Simulation summary

Zr3Hf2TiPd6 (Cmmm, no. 65) / LDA / computed band-gap energy 0.0 eV
CaYS2, (110) film, about 11 Å thick ({100} on the underlying cubic axes), with Ba for the outermost Ca / r²SCAN / electronic density of states near the Fermi level (within about 0.2 eV) 0.572 states/eV per atom
Co4Pd2Ni (R3m, no. 160) / MACE-MPA-0 (machine-learned potential) / lowest zone-center optical phonon frequency (negative if imaginary) 51.97 1/cm
KInH (R-3m, no. 166), neutral indium vacancy (V_{In}), supercell of 24 atoms / r2SCANh (remark: doubtful) / total spin moment per cell 0.500 μ_B / largest local magnetic moment (spin contribution) 0.033 μ_B
Hf2STe3 (P-3m1, no. 164) / PBEsol (remark: doubtful: it includes the strain energy of another functional's geometry) / enthalpy of formation -1.0 eV per atom
CsZnAs (P4/nmm, no. 129) / PET-OMAD-S (machine-learned potential) / Hill shear modulus 19.98 GPa / polycrystalline Young's modulus (Hill) 47.61 GPa / elastic constant C11 55.64 GPa / elastic constant C12 13.92 GPa / elastic constant C13 16.50 GPa / elastic constant C33 32.53 GPa
ZrIr2 (I41/amd), (001) surface, 18.5 Å film / r2SCAN+SOC / electronic density of states near the Fermi level (within about 0.2 eV) 0.736 states/eV per atom
PdF4, (100) film, about 12 Å thick, with Cl for the outermost F / PBEsol / average nearest-neighbor distance ⟨d_NN⟩ 1.913 Å / distance between the outermost atomic planes 11.86 Å / minimum distance d_min from a substitution site to any atom in the rest of the slab 2.179 Å
MgCu2O3 (Pmmn), C substituting for O (5-fold site), 16.7% C / PBEsol / electronic density of states near the Fermi level (within about 0.4 eV) 0.351 states/eV per atom
Cu4CdHgSi2O8 (Pm) / r2SCAN50 (remark: doubtful: it includes the strain energy of another functional's geometry) / excess enthalpy over a mechanical mixture of Pmn21 Cu2HgSiO4 and Pmn21 Cu2CdSiO4 4.670 meV per atom
TiSiO4 (I41md) / DD-RSH-CAM / computed band-gap energy 4.4 eV
Hf5S7Se3, bromine substituting for sulfur (Br_{S}) (site 6 of 7) in a sheet, 1 in every 14 substituted / r2SCAN+rVV10 (remark: doubtful) / workfunction 4.9 eV